Simulation summary

According to ωB97X-D3(BJ), an intermediate of the gas-phase ligand exchange Zr(N(CH3)2)4 + AlH3 → ZrH(N(CH3)2)3 + AlH2(N(CH3)2) (singlet state, old and new bonds both present) has a length of the Zr–N bond that is cleaved in the reaction of 2.25 angstrom, a Mayer bond order (MBO) of the Zr–N bond cleaved during the reaction of 0.48, a length of the Al–H bond that is cleaved in the reaction of 1.66 angstrom, a Mayer bond order (MBO) of the Al–H bond cleaved during the reaction of 0.65, a zirconium–hydrogen distance for the bond that the reaction forms of 2.18 angstrom and a MBO of the Zr–H bond that forms in the reaction of 0.31.
According to B3LYP-D4/C-PCM, TS1 for aqueous HCl cleavage of the Zr-N bond in ZrF3-NH2, a cluster for the oxidised Zr nitride surface (3 further explicit waters, etchant at 1 mol/L, its parts already together, a path on which the metal first binds the new group; at this point: Zr-Cl forms) has a Zr-N bond distance (bond to the leaving group) of 2.350 angstrom, an imaginary frequency magnitude of 65 cm⁻¹, a zirconium–chlorine separation along the forming bond of 3.146 angstrom and an angle θ between the incipient bond and the bond to the leaving group (LG) of 142 degrees.